Simulation summary

wurtzite GaN (P63mc), Nb on Ga's site, charge 0, spin 1, about C3v symmetry, nucleus: Ga with 4 N at 1.93 to 1.96 Å, 3.32 Å from the atom with the most spin, mean of 3 alike | PBEsol on HSE06 geometries (remark: the isotropic part lacks core polarization) | isotropic ⁶⁹Ga hyperfine coupling a 49.9 MHz | axial ⁶⁹Ga hyperfine coupling b (A∥ = a + 2b) 1.50 MHz